{"compound": "uncovered (0001) face of ruthenium", "system": "surface Ru atom (bonded to 9 Ru, and to F of the adsorbate; level with the adsorbate-free surface's top heavy atom) beside reacted SiMe3F (split into C2H6FSi (on Ru) and CH3 (on Ru)), areal coverage of 0.99 per square nanometer", "method": "r2SCAN on r2SCAN+rVV10 geometries", "remark": "other products may be lower", "ground-state Bader charge of Ru [e]": 0.08, "Ru Bader charge (core-hole state, incl. hole charge) [e]": -0.20}